Calculated properties

C DB backed by three Si atoms near the 4H-SiC(0001)/Al$_{2}$O$_{3}$ interface, 1.0 Å into the 4H-SiC from interface 2, the C face, (000-1), of 4H-SiC against Al2O3, total charge 0, reaction: among the atoms of C• + H2, a step that breaks C-H and Al-H and forms C-H, Al-H and Al-H by r2SCAN (remark: one path at one site in one model; a more direct path may be much lower; an end point may not be fully relaxed; more than one step, with one saddle converged; the path dips below its start; only H's modes are counted; the same calculation in HSE06 missed its lab check) => zero-point correction to the forward barrier (with hydrogen) -0.073 eV, zero-point correction to the forward barrier (with deuterium) -0.051 eV, zero-point correction to the reverse barrier (with hydrogen) -0.115 eV, zero-point correction to the reverse barrier (with deuterium) -0.081 eV, zero-point correction to the reaction energy (with hydrogen) 0.043 eV, zero-point correction to the reaction energy (with deuterium) 0.030 eV
clean anatase TiO$_{2}$(101) surface, ordered monolayer of the sulfonic acid C6H6O3S (R-SO3H → RSO3* + H*, R = phenyl, H* on a surface anion) by optB88-vdW on rev-vdW-DF2 geometries (remark: this kind of calculation missed its lab check) => packing density with the lowest energy per molecule (out of 2.58, 3.45 and 5.17) 2.58 molecules/nm²
Ga$_{2}$O$_{3}$ (amorphous), O atom (bonded to 3 Ga; 3.93 Å from the defect) at interstitial H (charge -1; as H on metal; nearest metals Ga at 1.7 Å, Ga at 1.8 Å, Ga at 2.6 Å, Ga at 3.2 Å and Ga at 3.4 Å) by HSE06 on r2SCAN geometries (remark: such values missed their lab check; a learned potential made the glass; usually not the lowest form at this charge) => quadrupole coupling C_Q of ¹⁷O 5.95 MHz
reaction Ru(cyclo[C(CH2)CHCHCHCH])(MeCp)* → Ru(MeCp)* + cyclo[C(CH2)CHCHCHCH]* on Ru(0001) by optB88-vdW//rev-vdW-DF2 (remark: this method puts whole depositions too far uphill) => reaction energy (each species adsorbed separately) -0.96 eV